| crystal | symmetry | system | theory | remark | surface formation energy [J/m^2] |
|---|---|---|---|---|---|
| L10 MnGa | - | (1 1 0) surface, 9.6 Å thick film | PBE | - | 1.41 |
| Pt2Al3 | P-3m1, No. 164 | (10-10) surface, 14.6 Å thick film | PET-MAD-S 1.6 (machine-learned potential) | - | 2.04 |
| Au4O3S3 | C2 | (100) surface, 17.1 Å film | LDA | - | 1.26 |
| NiRu | P4/mmm, No. 123 | (1 1 0) surface, 7.2 Å thick film | PBEsol | - | 2.95 |
| aluminum nitride | F-43m, No. 216 | (1 1 0) surface, 7.7 Å thick film | MS2 | doubtful: it includes the strain energy of another functional's geometry | 2.51 |
| B1 lithium hydride | - | (1 1 0) surface, 5.6 Å thick film | LDA | doubtful: it includes the strain energy of another functional's geometry | 0.85 |
| TiGeSi | Fdd2, No. 43 | (1 0 0) surface, 6.2 Å thick film | LDA | doubtful: it includes the strain energy of another functional's geometry | 2.21 |
| GaCl2 | Pnna | (001) surface, 14.2 Å film | WC | doubtful: it includes the strain energy of another functional's geometry | 0.09 |
| chromium difluoride | P21/c, No. 14 | (0 1 0) surface, 4.6 Å thick film | PBEsol+U | doubtful: it includes the strain energy of another functional's geometry | 0.87 |
| dinickel boride | I4/mcm, No. 140 | (1 0 0) surface, 4.9 Å thick film | PBEsol | - | 3.03 |
| Nb2AsP | Imm2 | (010) surface, 6.9 Å film | PET-OMat-S (machine-learned potential) | - | 2.31 |
| MoAlB MAB phase | Cmcm | (001) surface, 9.3 Å film | WC | doubtful: it includes the strain energy of another functional's geometry | 3.12 |
| GaSb | I-4m2 | (100) surface, 10.9 Å film | r2SCAN+D3(BJ) | doubtful: it includes the strain energy of another functional's geometry | 0.54 |
| ZrTa2C3 | Immm, No. 71 | (0 0 1) surface, 4.8 Å thick film | AM05 | doubtful: it includes the strain energy of another functional's geometry | 4.20 |
| CrZn2Te3 | Imm2, No. 44 | (0 1 0) surface, 13.2 Å thick film | SevenNet-0 (machine-learned potential) | - | 0.15 |
| Nb2W3 | Fmmm, No. 69 | (0 1 0) surface, 6.8 Å thick film | PBEsol | - | 3.23 |